Relaxed structures from a DFT study of N2 adsorbed on fluorinated bixbyite Y2O3(111), with 3.1 bridging F per nm²

They can include metastable forms and reference structures, such as a clean host or a free molecule. Learned potentials proposed many of the starting structures, and made any amorphous part.

A slab (F12N2O66Y48), relaxed in r2SCAN+rVV10 with the first 43 atoms held:
128
Lattice="14.9658 0 0 -7.4829 12.9608 0 0 0 26" pbc="T T F"
F 4.047 0.017 5.001
F 12.923 3.493 5
F 5.474 9.456 5.006
F 0.049 6.609 5.212
F -1.782 9.61 5.212
F 1.732 9.696 5.212
O 3.622 6.319 5.573
O -3.82 6.661 5.574
O 0.197 12.935 5.573
O 10.936 0.109 5.799
O 9.258 3.16 5.781
O 2.113 3.43 5.799
O 5.593 3.358 5.781
O 7.597 6.435 5.781
O 9.4 9.412 5.8
Y -1.974 5.538 6.064
Y 3.67 8.479 6.064
Y -1.698 11.896 6.064
Y 3.773 2.04 6.223
Y 7.346 2.067 6.154
Y 11.31 2.242 6.223
Y 9.499 5.325 6.154
Y 5.602 5.561 6.154
Y 7.366 8.671 6.223
Y 0 8.637 6.348
Y 1.764 5.469 6.401
Y -3.626 8.694 6.401
Y 1.86 11.75 6.401
Y 0.272 2.369 6.498
Y -5.563 11.536 6.499
Y 5.291 12.004 6.497
O 1.866 0.789 6.745
O 13.347 1.215 6.743
O 7.237 10.947 6.746
O 5.519 0.789 7.097
O 11.52 4.381 7.097
O -0.263 4.499 7.071
O 5.409 7.783 7.095
O 3.713 10.479 7.072
O -3.451 10.934 7.072
O -1.658 7.551 7.281
O 1.77 7.746 7.28
O -0.112 10.617 7.281
O 7.581 2.319 8.298
O 5.7 5.234 8.299
O 9.167 5.407 8.299
O 11.041 1.949 8.459
O 3.651 2.421 8.46
O 7.756 8.585 8.46
O 2.037 5.147 8.615
O -4.038 8.62 8.617
O 2.003 12.148 8.617
O 0.25 2.141 8.718
O -5.749 11.668 8.72
O 5.497 12.101 8.719
Y 2.118 0.931 9.098
Y 13.097 1.363 9.097
Y 7.232 10.658 9.098
Y 5.637 1.334 9.188
Y 10.992 4.212 9.188
Y 5.822 7.411 9.187
Y 0.005 4.319 9.298
Y 7.483 4.319 9.346
Y -3.739 10.794 9.3
Y 3.732 10.8 9.304
Y 9.148 1.228 9.452
Y 3.974 4.42 9.453
Y 1.874 7.273 9.505
Y 9.328 7.307 9.456
Y -2.115 7.698 9.509
Y 0.247 10.943 9.51
O -0.244 6.487 9.879
O 1.978 9.497 9.871
O -1.737 9.924 9.883
O 4.03 0.01 9.996
O 12.941 3.481 9.993
O 5.477 9.464 9.997
O 7.213 0.061 10.17
O 11.31 6.216 10.173
O 3.931 6.68 10.169
O 5.792 3.223 10.373
O 9.278 3.405 10.373
O 7.38 6.333 10.374
O 13.193 0.879 11.329
O 1.65 1.093 11.33
O 7.607 10.982 11.329
O 9.564 0.859 11.537
O 0.276 4.139 11.522
O 3.446 4.246 11.543
O 9.444 7.85 11.545
O -4.028 10.649 11.525
O 3.744 11.12 11.537
O 1.631 7.42 11.835
O -1.849 7.834 11.845
O 0.238 10.658 11.844
Y -0.249 6.256 12.105
Y 2.18 9.588 12.114
Y -1.928 10.047 12.108
Y -1.756 3.161 12.2
Y 5.619 9.855 12.203
Y -3.862 12.898 12.203
Y 7.482 12.958 12.257
Y 3.652 6.387 12.399
Y -3.764 6.602 12.404
Y 0.122 12.927 12.404
Y 9.367 3.072 12.523
Y 5.461 3.311 12.523
Y 7.625 6.575 12.524
Y 11.303 0.158 12.553
Y 1.965 3.086 12.551
Y 9.178 9.713 12.551
O -2.095 5.206 12.808
O 4.029 8.528 12.81
O -1.922 12.172 12.812
O 7.367 2.197 12.885
O 9.385 5.283 12.887
O 5.703 5.48 12.887
O 3.808 1.962 13.06
O 11.361 2.317 13.057
O 7.282 8.68 13.06
F -0.053 2.031 13.401
F 5.748 11.896 13.401
F -5.695 11.988 13.4
F 1.98 5.17 13.596
F -3.991 8.659 13.595
F 2.004 12.171 13.639
N 1.523 9.398 14.758
N 1.368 9.383 15.839

A slab (F12N2O66Y48), relaxed in r2SCAN+rVV10 with the first 43 atoms held:
128
Lattice="14.9658 0 0 -7.4829 12.9608 0 0 0 26" pbc="T T F"
F 4.047 0.017 5.001
F 12.923 3.493 5
F 5.474 9.456 5.006
F 0.049 6.609 5.212
F -1.782 9.61 5.212
F 1.732 9.696 5.212
O 3.622 6.319 5.573
O -3.82 6.661 5.574
O 0.197 12.935 5.573
O 10.936 0.109 5.799
O 9.258 3.16 5.781
O 2.113 3.43 5.799
O 5.593 3.358 5.781
O 7.597 6.435 5.781
O 9.4 9.412 5.8
Y -1.974 5.538 6.064
Y 3.67 8.479 6.064
Y -1.698 11.896 6.064
Y 3.773 2.04 6.223
Y 7.346 2.067 6.154
Y 11.31 2.242 6.223
Y 9.499 5.325 6.154
Y 5.602 5.561 6.154
Y 7.366 8.671 6.223
Y 0 8.637 6.348
Y 1.764 5.469 6.401
Y -3.626 8.694 6.401
Y 1.86 11.75 6.401
Y 0.272 2.369 6.498
Y -5.563 11.536 6.499
Y 5.291 12.004 6.497
O 1.866 0.789 6.745
O 13.347 1.215 6.743
O 7.237 10.947 6.746
O 5.519 0.789 7.097
O 11.52 4.381 7.097
O -0.263 4.499 7.071
O 5.409 7.783 7.095
O 3.713 10.479 7.072
O -3.451 10.934 7.072
O -1.658 7.551 7.281
O 1.77 7.746 7.28
O -0.112 10.617 7.281
O 7.58 2.318 8.3
O 5.694 5.232 8.302
O 9.166 5.406 8.3
O 11.037 1.947 8.46
O 3.65 2.425 8.464
O 7.759 8.582 8.46
O 2.039 5.151 8.618
O -4.037 8.615 8.618
O 2 12.15 8.616
O 0.249 2.14 8.717
O -5.749 11.668 8.719
O 5.501 12.101 8.716
Y 2.117 0.932 9.098
Y 13.096 1.363 9.093
Y 7.234 10.656 9.095
Y 5.633 1.337 9.188
Y 10.989 4.209 9.187
Y 5.824 7.41 9.187
Y 0.006 4.319 9.299
Y 7.481 4.32 9.345
Y -3.739 10.79 9.298
Y 3.736 10.802 9.296
Y 9.145 1.226 9.458
Y 3.968 4.424 9.468
Y 1.872 7.283 9.509
Y 9.331 7.305 9.459
Y -2.109 7.69 9.514
Y 0.239 10.943 9.508
O -0.235 6.482 9.887
O 1.981 9.513 9.877
O -1.742 9.916 9.883
O 4.03 0.009 9.991
O 12.937 3.48 9.989
O 5.48 9.461 9.992
O 7.207 0.06 10.173
O 11.311 6.21 10.175
O 3.929 6.686 10.174
O 5.788 3.228 10.376
O 9.275 3.401 10.375
O 7.381 6.331 10.376
O 13.185 0.872 11.321
O 1.65 1.097 11.334
O 7.61 10.978 11.326
O 9.555 0.852 11.549
O 0.273 4.121 11.518
O -4.034 10.65 11.518
O 3.765 11.128 11.515
O 3.439 4.261 11.569
O 9.45 7.846 11.551
O 1.629 7.462 11.825
O -1.84 7.822 11.845
O 0.22 10.649 11.837
Y -0.219 6.244 12.124
Y 2.182 9.631 12.11
Y -1.941 10.032 12.113
Y -1.762 3.159 12.195
Y 5.622 9.855 12.2
Y -3.862 12.896 12.196
Y 7.479 12.956 12.249
Y 3.641 6.415 12.398
Y -3.752 6.597 12.404
Y 0.11 12.915 12.402
Y 11.308 0.151 12.546
Y 9.363 3.067 12.525
Y 5.461 3.321 12.523
Y 7.628 6.573 12.526
Y 9.18 9.713 12.548
Y 1.956 3.082 12.569
O -2.084 5.202 12.813
O 4.018 8.552 12.815
O -1.929 12.162 12.815
O 7.363 2.192 12.891
O 9.388 5.279 12.89
O 5.697 5.493 12.893
O 3.822 1.958 13.047
O 11.357 2.31 13.058
O 7.284 8.679 13.059
F -0.086 2.013 13.394
F 5.75 11.895 13.398
F -5.697 11.992 13.4
F 1.873 5.257 13.537
F -3.961 8.679 13.579
F 2.017 12.044 13.574
N 2.006 2.887 15.295
N 2.132 2.789 16.375

A slab (F12N2O66Y48), relaxed in r2SCAN+rVV10 with the first 43 atoms held:
128
Lattice="14.9658 0 0 -7.4829 12.9608 0 0 0 26" pbc="T T F"
F 4.047 0.017 5.001
F 12.923 3.493 5
F 5.474 9.456 5.006
F 0.049 6.609 5.212
F -1.782 9.61 5.212
F 1.732 9.696 5.212
O 3.622 6.319 5.573
O -3.82 6.661 5.574
O 0.197 12.935 5.573
O 10.936 0.109 5.799
O 9.258 3.16 5.781
O 2.113 3.43 5.799
O 5.593 3.358 5.781
O 7.597 6.435 5.781
O 9.4 9.412 5.8
Y -1.974 5.538 6.064
Y 3.67 8.479 6.064
Y -1.698 11.896 6.064
Y 3.773 2.04 6.223
Y 7.346 2.067 6.154
Y 11.31 2.242 6.223
Y 9.499 5.325 6.154
Y 5.602 5.561 6.154
Y 7.366 8.671 6.223
Y 0 8.637 6.348
Y 1.764 5.469 6.401
Y -3.626 8.694 6.401
Y 1.86 11.75 6.401
Y 0.272 2.369 6.498
Y -5.563 11.536 6.499
Y 5.291 12.004 6.497
O 1.866 0.789 6.745
O 13.347 1.215 6.743
O 7.237 10.947 6.746
O 5.519 0.789 7.097
O 11.52 4.381 7.097
O -0.263 4.499 7.071
O 5.409 7.783 7.095
O 3.713 10.479 7.072
O -3.451 10.934 7.072
O -1.658 7.551 7.281
O 1.77 7.746 7.28
O -0.112 10.617 7.281
O 7.583 2.316 8.3
O 5.702 5.234 8.3
O 9.169 5.41 8.302
O 11.037 1.946 8.46
O 3.653 2.425 8.46
O 7.76 8.583 8.463
O 2.041 5.149 8.615
O -4.04 8.616 8.618
O 1.998 12.146 8.618
O 0.249 2.141 8.716
O -5.751 11.67 8.718
O 5.499 12.101 8.718
Y 2.119 0.933 9.094
Y 13.096 1.363 9.094
Y 7.234 10.657 9.098
Y 5.635 1.335 9.187
Y 10.99 4.208 9.187
Y 5.827 7.41 9.187
Y 0.006 4.319 9.296
Y 7.485 4.318 9.345
Y -3.743 10.792 9.3
Y 3.733 10.801 9.297
Y 9.146 1.223 9.46
Y 3.975 4.424 9.458
Y 1.876 7.279 9.508
Y 9.332 7.308 9.469
Y -2.109 7.694 9.509
Y 0.233 10.937 9.514
O -0.232 6.484 9.876
O 1.978 9.507 9.882
O -1.75 9.918 9.888
O 4.03 0.012 9.99
O 12.938 3.48 9.992
O 5.479 9.462 9.991
O 7.208 0.056 10.175
O 11.31 6.211 10.174
O 3.933 6.685 10.172
O 5.793 3.224 10.375
O 9.277 3.399 10.376
O 7.385 6.331 10.375
O 13.187 0.876 11.325
O 1.648 1.102 11.321
O 7.611 10.979 11.335
O 0.274 4.131 11.515
O 3.445 4.256 11.549
O -4.048 10.66 11.519
O 3.759 11.125 11.518
O 9.555 0.85 11.551
O 9.455 7.848 11.569
O 1.632 7.441 11.836
O -1.833 7.814 11.825
O 0.213 10.639 11.845
Y -0.231 6.251 12.11
Y 2.178 9.621 12.113
Y -1.964 10.024 12.125
Y 0 0.001 12.249
Y -1.758 3.159 12.199
Y 5.618 9.853 12.196
Y -3.863 12.903 12.196
Y 3.648 6.404 12.401
Y -3.746 6.596 12.398
Y 0.108 12.907 12.404
Y 11.307 0.149 12.548
Y 1.962 3.088 12.546
Y 9.363 3.063 12.526
Y 5.46 3.315 12.525
Y 7.63 6.567 12.524
Y 9.176 9.721 12.569
O -2.083 5.2 12.815
O 4.017 8.546 12.814
O -1.934 12.16 12.814
O 7.362 2.187 12.89
O 9.393 5.276 12.894
O 5.701 5.484 12.891
O 7.27 8.668 13.048
O 3.807 1.967 13.058
O 11.359 2.309 13.058
F -0.055 2.029 13.398
F 5.753 11.894 13.4
F -5.694 12.025 13.394
F -3.863 8.706 13.537
F 1.94 5.188 13.573
F 2.016 12.048 13.579
N 8.991 9.786 15.296
N 8.851 9.733 16.377
